DFT results

Calculations on AlHf6O9N3 (R3) (temperature: 300) with DFT-r2SCAN yield a phonon thermal conductivity κph in the direction where it is highest, from the Boltzmann equation with r2SCAN at room temperature of 5.13 W/(m K), a κL (avg., isotopically pure, 300 K, r2SCAN-BTE) of 3.71 W/(m K), a τ_4ph⁻¹/τ_tot⁻¹ for heat-carrying modes (r2SCAN-BTE, T = 300 K) of 11.1 %, a r2SCAN BTE mean free path Λ50 at 50% thermal conductivity accumulation at room temperature of 40.3 nm, a r2SCAN phonon thermal conductivity in the a direction at room temperature from Boltzmann transport theory of 2.99 W/(m K) and a component of the lattice thermal conductivity tensor along b at room temperature (DFT-r2SCAN, BTE) of 2.99 W/(m K).